Calculated properties

Formula & System & Method & d$_{NN}$(Sc–C) at q = +3 [Å] & Magnitude of the Sc displacement from its lattice site for defect charge +3 [Å] & d$_{NN}$(Sc–C) at q = +2 [Å] & Magnitude of the Sc displacement from its lattice site for defect charge +2 [Å] & d$_{NN}$(Sc–C) at q = +1 [Å] & Magnitude of the Sc displacement from its lattice site for defect charge +1 [Å] \\
\hline
4H-silicon carbide & Sc substitutional on C ($\mathrm{Sc_{C}}$), at the 2b Wyckoff position with 4 Si nearest neighbours, average distance 1.88 Å & HSE & 2.17 & 1.54 & 2.18 & 1.53 & 2.17 & 1.49 \\